C16H6N4O4 (P21), pressure: 1.5 GPa by rVV10 => wavenumber of the lowest-lying optical phonon at the Brillouin zone centre (negative if imaginary) 34.32 cm^-1
Al3PAsSb (P3m1) by PBEsol => wavenumber of the lowest-lying optical phonon at the Brillouin zone centre (negative if imaginary) 51.53 cm^-1
BaPtSi3 (I4mm), -1.5% (001) biaxial strain by PBEsol => wavenumber of the lowest-lying optical phonon at the Brillouin zone centre (negative if imaginary) 119.8 cm^-1
Ta6Al7 (R-3m) by EAM (force field) => wavenumber of the lowest-lying optical phonon at the Brillouin zone centre (negative if imaginary) 52.60 cm^-1
MgSc2SnO6 (R3) by SevenNet-l3i5 (machine-learned potential) => wavenumber of the lowest-lying optical phonon at the Brillouin zone centre (negative if imaginary) 175.7 cm^-1
BaLuTe2F (P4/mmm) by PBEsol => wavenumber of the lowest-lying optical phonon at the Brillouin zone centre (negative if imaginary) 38.34 cm^-1
CoNi2In (P4/mmm) by PBEsol => wavenumber of the lowest-lying optical phonon at the Brillouin zone centre (negative if imaginary) 145.0 cm^-1
FeCo3Au3 (Cm) by MACE-MPA-0 (machine-learned potential) => wavenumber of the lowest-lying optical phonon at the Brillouin zone centre (negative if imaginary) 62.35 cm^-1
beta′-AgCd, +2.25% (001) biaxial strain by PBEsol => wavenumber of the lowest-lying optical phonon at the Brillouin zone centre (negative if imaginary) 130.0 cm^-1
La4BiSe2S (Fmmm) by SevenNet-l3i5 (machine-learned potential) => wavenumber of the lowest-lying optical phonon at the Brillouin zone centre (negative if imaginary) 34.26 cm^-1
Li3MgPd4Zn4 (Cm) by SevenNet-l3i5 (machine-learned potential) => wavenumber of the lowest-lying optical phonon at the Brillouin zone centre (negative if imaginary) 63.29 cm^-1
Nb3Pd (Pm-3n) by HSE06 => wavenumber of the lowest-lying optical phonon at the Brillouin zone centre (negative if imaginary) 61.84 cm^-1